Computed values

1. tetragonal Ga2Ir3Nb (P4/mmm, No. 123), under 5 GPa: r²SCAN (remark: doubtful) shear modulus (Hill average) 125.7 GPa, Young's modulus (Hill average) 328.9 GPa, elastic constant C11 475.0 GPa, elastic constant C12 163.8 GPa, Poisson's ratio (Hill average) 0.308, longitudinal speed of sound in a polycrystal 5.362 km/s